Crystal & Symmetry & Case & Method & Remark & Result \\
\hline
monoclinic ZrO2 & P21/c & Nb on Zr's site next to interstitial H, charge +1, spin 1/2, about C1 symmetry, nucleus: Zr with 7 O at 2.05 to 2.28 Å, 3.43 Å from the atom with the most spin & r²SCAN on HSE06 geometries & - & atomic spin population (Voronoi partitioning) 0.006 electrons \\
α-Al2O3 & R-3c & Cl on O's site next to Ge on Al's site, charge +1, spin 1/2, about C1 symmetry, nucleus: Al with 5 O at 1.77 to 2.02 Å and 1 Cl at 2.12 Å, 4.07 Å from the atom with the most spin & PBEsol on HSE06 geometries & this charge is never the stable one & quadrupole coupling constant CQ(²⁷Al) -5.22 MHz; atomic spin population (Voronoi partitioning) 0.004 electrons \\